DFT results

r²SCAN predicts that LaCuZnAl<sub>2</sub> (Imm2) has a ΔH<sub>f</sub> of -0.4 eV per atom.

r²SCAN gives Sc<sub>5</sub>Co<sub>2</sub>Pt (I4/mcm) a ΔH<sub>f</sub> of -0.5 eV per atom.

r²SCAN predicts that Y<sub>2</sub>ScZr (Amm2) has a ΔH<sub>f</sub> of 0.1 eV per atom.

r²SCAN predicts that V<sub>2</sub>FeNi (P4/mmm) has a ρλ figure of merit along the worst transport axis of 7.78 ×10⁻¹⁶ Ω m² and a spin polarisation of the current of -38 %.

r²SCAN predicts that V3Cr2Au (P4/mmm) has an orbital-resolved DOS at E<sub>F</sub> for V 3d (eV⁻¹ per V atom) of 1.01, an orbital-resolved DOS at E<sub>F</sub> for Cr 3d (eV⁻¹ per Cr atom) of 0.36 and an orbital-resolved DOS at E<sub>F</sub> for Au 5d (eV⁻¹ per Au atom) of 0.14.

r2SCAN+U gives Sc<sub>3</sub>TiO<sub>6</sub> (P-1) an elastic stiffness C24 of 3.4 GPa, an elastic stiffness C25 of -8.8 GPa, an elastic stiffness C26 of -15.5 GPa, an elastic stiffness C34 of -5.3 GPa, an elastic stiffness C35 of 3.0 GPa and an elastic stiffness C36 of -6.8 GPa.

r²SCAN predicts that KAgS<sub>2</sub>O<sub>7</sub> (P-1) has an electron DOS effective mass of 0.68 m_0, a CB effective density of states at room temperature of 1.4e+19 cm⁻³, a ΔE to next CB of 1.88 eV, a hole effective mass m<sub>p</sub>* of 3.3 m_0, a m<sub>dh</sub>* of 12 m_0 and an effective valence band density of states (300 K) of 1.1e+21 cm⁻³.

r²SCAN gives UFe2Ni (P4/mmm) a net spin moment of 0.4 Bohr magnetons per atom.

r²SCAN gives LaCo<sub>2</sub>Sb<sub>2</sub> (P4/nmm) a compression modulus of 107 GPa.

r²SCAN predicts that the 121Sb Mössbauer effect in Zr<sub>3</sub>SbN (Cmcm) has a Sb Mössbauer isomer shift with respect to InSb of 2.15 mm/s, an eQV_zz(Sb) of -1.95 mm/s, a V<sub>zz</sub> at the Sb nucleus of 4.44 ×10²¹ V/m² and a Sb-site field-gradient asymmetry parameter of 0.29.

r²SCAN gives Sc3PN (Cmcm) an elastic stiffness C11 of 251 GPa, an elastic stiffness C12 of 64.6 GPa, an elastic stiffness C13 of 54.9 GPa, an elastic stiffness C22 of 191 GPa, an elastic stiffness C23 of 84.6 GPa and an elastic stiffness C33 of 263 GPa.

r²SCAN predicts that La<sub>4</sub>Ni<sub>3</sub>Ag (Pmm2) has an imaginary part of the interband dielectric function at 0.5 eV of 64, an imaginary part of the interband dielectric function at 0.75 eV of 33, an imaginary part of the interband dielectric function at 1 eV of 28, an imaginary part of the interband dielectric function at 1.25 eV of 23, an imaginary part of the interband dielectric function at 1.5 eV of 22 and an imaginary part of the interband dielectric function at 2 eV of 20.